DFT results

r2SCAN predicts that LaAuSi (space group I-4m2) has a D(EF) with spin-orbit interaction of 0.58 per eV per atom.